Calculated properties

We ran r²SCAN+U shifted to the HSE06 gap on orthorhombic Zn$_2$VO$_4$ (space group Imma) and found that its refractive index at 589 nm for light polarized along a is 2.23, its refractive index n along [010] at λ = 589 nm is 2.13 and its refractive index for 589 nm light polarised parallel to the c-axis is 2.43.
When monoclinic CaCuF$_5$ (space group C2/c) is calculated with r²SCAN shifted to the HSE06 gap, the index of refraction for 589 nm light polarized perpendicular to the bc-plane is 1.61, the refractive index n along [010] at λ = 589 nm is 1.62 and the refractive index for 589 nm light polarised parallel to the c-axis is 1.76.
When C10H24Br6Ga2P2 (space group P-1) is calculated with r²SCAN+rVV10 shifted to the HSE06 gap, the RI at 589 nm (vibration direction 17° from b) is 1.74, the refractive index for 589 nm light polarised at an angle of 33° to the a-axis is 1.79 and the refractive index at 589 nm at 23° to the c axis is 1.80.
When trigonal KLi$_2$CeSb$_2$ (space group P$\bar{3}$m1) is calculated with r²SCAN+rVV10 shifted to the HSE06 gap, the n$_o$(589 nm) is 4.26 and the refractive index for 589 nm light polarised parallel to the c-axis is 4.27.
We ran r²SCAN shifted to the HSE06 gap on monoclinic RhGeSe (space group P2$_1$) and found that its refractive index at 589 nm at 29° to the c axis is 4.48, its refractive index n along [010] at λ = 589 nm is 4.73 and its refractive index for 589 nm light polarised at an angle of 54° to the a-axis is 5.26.
We ran r²SCAN+rVV10 shifted to the HSE06 gap on monoclinic C$_{13}$H$_{24}$OS$_2$ (space group P2$_1$) and found that its refractive index at 589 nm nearly normal to the bc plane is 1.68, its refractive index at 589 nm at 4° to the c axis is 1.71 and its refractive index n along [010] at λ = 589 nm is 1.71.
When monoclinic Tl$_2$PuO$_2$F$_4$ (space group C2/m) is calculated with r²SCAN shifted to the HSE06 gap, the refractive index at 589 nm at 36° to the c axis is 1.83, the refractive index n along [010] at λ = 589 nm is 1.84 and the refractive index for 589 nm light polarised at an angle of 36° to the a-axis is 2.03.
We ran r²SCAN shifted to the HSE06 gap on orthorhombic LaAs$_3$O$_9$ (space group C222$_1$) and found that its refractive index at 589 nm for light polarized along a is 1.76, its refractive index n along [010] at λ = 589 nm is 1.76 and its refractive index for 589 nm light polarised parallel to the c-axis is 1.71.
We ran r²SCAN shifted to the HSE06 gap + SOC on monoclinic Rb$_4$U$_3$O$_8$(AsO$_4$)$_2$ (space group P2$_1$/m) and found that its refractive index n along [010] at λ = 589 nm is 1.81, its refractive index at 589 nm at 3° to the c axis is 1.84 and its refractive index at 589 nm nearly normal to the bc plane is 1.85.
We ran r²SCAN shifted to the HSE06 gap on monoclinic FrP$_2$IO$_8$ (space group C2/m) and found that its refractive index for 589 nm light polarised at an angle of 32° to the a-axis is 1.89, its refractive index n along [010] at λ = 589 nm is 1.98 and its refractive index at 589 nm at 25° to the c axis is 2.00.
We ran r²SCAN shifted to the HSE06 gap on tetragonal Fe$_3$VSe$_4$ (space group P$\bar{4}$) and found that its n$_o$(589 nm) is 4.03 and its refractive index for 589 nm light polarised parallel to the c-axis is 4.38.
We ran r²SCAN+rVV10 shifted to the HSE06 gap on orthorhombic KPbCl$_3$ (space group Cmcm) and found that its refractive index at 589 nm for light polarized along a is 1.94, its refractive index n along [010] at λ = 589 nm is 1.93 and its refractive index for 589 nm light polarised parallel to the c-axis is 1.94.
We ran r²SCAN shifted to the HSE06 gap on triclinic KCa$_2$(HPO$_4$)(H$_2$PO$_4$)$_3$·2H$_2$O (space group P1) and found that its RI at 589 nm (vibration direction 20° from b) is 1.53, its refractive index at 589 nm at 15° to the c axis is 1.55 and its refractive index for 589 nm light polarised at an angle of 21° to the a-axis is 1.56.
We ran r²SCAN+rVV10 shifted to the HSE06 gap on C3H9ClN2O2 (space group P21) and found that its n(589 nm, E ⊥ ab) is 1.57, its refractive index at 589 nm for light polarized along a is 1.63 and its refractive index n along [010] at λ = 589 nm is 1.64.
We ran r²SCAN shifted to the HSE06 gap on orthorhombic thallium tetrafluoroberyllate (Tl$_2$BeF$_4$) (space group Pnma) and found that its refractive index at 589 nm for light polarized along a is 1.82, its refractive index n along [010] at λ = 589 nm is 1.83 and its refractive index for 589 nm light polarised parallel to the c-axis is 1.82.
We ran r²SCAN shifted to the HSE06 gap on Li3ScRh2O6 (space group C2/m) and found that its refractive index at 589 nm at 35° to the c axis is 2.15, its refractive index for 589 nm light polarised at an angle of 49° to the a-axis is 2.37 and its refractive index n along [010] at λ = 589 nm is 2.42.
When rhombohedral BaSrBiAt (space group R3m) is calculated with r²SCAN shifted to the HSE06 gap + SOC, the n$_o$(589 nm) is 2.78 and the refractive index for 589 nm light polarised parallel to the c-axis is 3.21.
We ran r²SCAN shifted to the HSE06 gap on rhombohedral CaGa$_2$Sb$_2$O$_7$ (space group R32) and found that its n$_o$(589 nm) is 1.98 and its refractive index for 589 nm light polarised parallel to the c-axis is 1.86.
When Ba2ZnPN (space group P21/m) is calculated with r²SCAN+rVV10 shifted to the HSE06 gap, the refractive index at 589 nm at 3° to the c axis is 3.23, the refractive index at 589 nm nearly normal to the bc plane is 3.49 and the refractive index n along [010] at λ = 589 nm is 3.73.
When K4ReO5 (space group I4) is calculated with r²SCAN shifted to the HSE06 gap, the n$_o$(589 nm) is 2.26 and the refractive index for 589 nm light polarised parallel to the c-axis is 1.83.
When monoclinic PdPtF$_6$ (space group P2$_1$/c) is calculated with r²SCAN shifted to the HSE06 gap, the refractive index for 589 nm light polarised at an angle of 11° to the a-axis is 1.93, the refractive index at 589 nm at 44° to the c axis is 1.95 and the refractive index n along [010] at λ = 589 nm is 1.97.
When triclinic PuHCl$_3$ (space group P$\bar{1}$) is calculated with r²SCAN+rVV10 shifted to the HSE06 gap, the RI at 589 nm (vibration direction 18° from b) is 1.82, the refractive index for 589 nm light polarised at an angle of 30° to the a-axis is 1.83 and the refractive index at 589 nm at 14° to the c axis is 1.88.
We ran r²SCAN+rVV10 shifted to the HSE06 gap on triclinic ZnIn$_3$AsSe$_4$ (space group P1) and found that its index of refraction at 589 nm almost perpendicular to the ab-plane is 3.04, its refractive index for 589 nm light polarised at an angle of 9° to the a-axis is 3.05 and its refractive index at 589 nm nearly normal to the ac plane is 3.10.
We ran r²SCAN+rVV10 shifted to the HSE06 gap on orthorhombic Ca$_5$Te$_4$S (space group Immm) and found that its refractive index at 589 nm for light polarized along a is 2.56, its refractive index n along [010] at λ = 589 nm is 2.55 and its refractive index for 589 nm light polarised parallel to the c-axis is 2.56.
We ran r²SCAN+U shifted to the HSE06 gap on monoclinic NaUI$_4$Br$_2$ (space group C2) and found that its refractive index n along [010] at λ = 589 nm is 2.54, its refractive index at 589 nm at 46° to the c axis is 2.66 and its refractive index for 589 nm light polarised at an angle of 24° to the a-axis is 2.84.
When rhombohedral Na$_3$Li$_3$ZnF$_8$ (space group R$\bar{3}$m) is calculated with r²SCAN shifted to the HSE06 gap, the n$_o$(589 nm) is 1.38 and the refractive index for 589 nm light polarised parallel to the c-axis is 1.37.
We ran r²SCAN shifted to the HSE06 gap on Pr3OsO7 (space group Cmcm) and found that its refractive index at 589 nm for light polarized along a is 2.28, its refractive index n along [010] at λ = 589 nm is 2.28 and its refractive index for 589 nm light polarised parallel to the c-axis is 2.46.
We ran r²SCAN+rVV10 shifted to the HSE06 gap on triclinic C$_{14}$H$_{18}$N$_2$O$_4$S (space group P$\bar{1}$) and found that its refractive index at 589 nm at 51° to the c axis is 1.66, its RI at 589 nm (vibration direction 34° from b) is 1.76 and its refractive index at 589 nm at 46° to the c axis is 1.93.
We ran r²SCAN shifted to the HSE06 gap on monoclinic Sr$_2$TbPaO$_6$ (space group P2$_1$/c) and found that its index of refraction at 589 nm almost perpendicular to the ab-plane is 1.91, its refractive index n along [010] at λ = 589 nm is 1.92 and its refractive index for 589 nm light polarised at an angle of 9° to the a-axis is 1.93.
We ran r²SCAN+U shifted to the HSE06 gap on Cs2PbCo3F12 (space group P-1) and found that its refractive index at 589 nm at 18° to the c axis is 1.60, its refractive index for 589 nm light polarised at an angle of 43° to the a-axis is 1.72 and its RI at 589 nm (vibration direction 20° from b) is 1.84.
We ran r²SCAN+rVV10 shifted to the HSE06 gap on monoclinic C$_{10}$H$_{10}$N$_2$O$_2$ (space group P2$_1$/c) and found that its index of refraction at 589 nm almost perpendicular to the ab-plane is 1.65, its refractive index n along [010] at λ = 589 nm is 1.84 and its refractive index for 589 nm light polarised at an angle of 3° to the a-axis is 1.88.
We ran r²SCAN+rVV10 shifted to the HSE06 gap on monoclinic lithium propanoate (C$_3$H$_5$LiO$_2$) (space group P2$_1$/c) and found that its refractive index for 589 nm light polarised at an angle of 35° to the a-axis is 1.48, its refractive index at 589 nm at 38° to the c axis is 1.55 and its refractive index n along [010] at λ = 589 nm is 1.58.